Calculated properties

With band alignment (HSE06, as a correction to r2SCAN+rVV10), we obtain for La2BiTaO7(110) surface (Cmcm, No. 63) (against: InP) (remark: about 0.9 eV more on a face of like energy; a learned potential puts a cut that couldn't be used 0.23 J/m² lower; the crystal distorts in a learned potential) a barrier for holes from InP by HSE06 at the most stable face of -1.37 eV and a limiting barrier from InP by HSE06 of -1.37 eV.

With band alignment (HSE06, as a correction to r2SCAN+rVV10), we obtain for LiSbO3(11-20) surface (R3c, No. 161) (against: InP) (remark: about 1.4 eV less on a face of like energy) a barrier for holes from InP by HSE06 at the most stable face of 3.88 eV.

With band alignment (HSE06, as a correction to r2SCAN+rVV10), we obtain for Ga(OH)2F(100) surface (P212121, No. 19) (against: InP) (remark: about 0.6 eV more on a face of like energy) a barrier for holes from InP by HSE06 at the most stable face of 3.81 eV.